Computed values

## gas-phase dissociation W(NtBu)(NMe2)2⁻ → W(NMe2)2 + NtBu⁻
ωB97M-V//ωB97X-D3(BJ) results
remark: not checked against measurements; a ground state's spin is unsure
dissociation energy at 0 K: 5.67 eV

## gas-phase dissociation InMe2(dmp)⁻ (rearranged) → InMe(dmp)⁻ + CH3, dmp: 3-dimethylaminopropyl
ωB97M-V//ωB97X-D3(BJ) results
remark: not checked against measurements; the ion is at best metastable; a dipole-bound anion wouldn't show in this basis
dissociation energy at 0 K: 1.59 eV

## gas-phase dissociation AlMe2(CF3)⁺ → AlMe(CF3)⁺ (rearranged) + CH3
ωB97M-V//ωB97X-D3(BJ) results
remark: not checked against measurements
dissociation energy at 0 K: -0.03 eV

## the gas-phase dissociation V(O)H3⁻ → VH3 + O⁻
ωB97M-V//ωB97X-D3(BJ) results
remark: not checked against measurements; unsure, as CCSD(T) disagrees
dissociation energy at 0 K: 6.78 eV

## gas-phase dissociation Rh(hfac)⁻ → Rh⁻ + hfac, hfac: hexafluoroacetylacetonato
ωB97M-V//ωB97X-D3(BJ) results
remark: not checked against measurements; spin-contaminated; an atom's spin-orbit lowering may be too small
dissociation energy at 0 K: 4.39 eV

## gas-phase fragmentation of the VOF⁻ anion to VF⁻ and atomic oxygen
ωB97M-V//ωB97X-D3(BJ) results
remark: not checked against measurements
dissociation energy at 0 K: 6.86 eV

## gas-phase dissociation GaMe2(vinyl)⁻ → GaMe2 + C2H3⁻
ωB97M-V//ωB97X-D3(BJ) results
remark: not checked against measurements; the ion is at best metastable
dissociation energy at 0 K: 2.85 eV

## the gas-phase dissociation RuH(CO)⁺ → RuH + CO⁺
ωB97M-V//ωB97X-D3(BJ) results
remark: not checked against measurements
dissociation energy at 0 K: 8.30 eV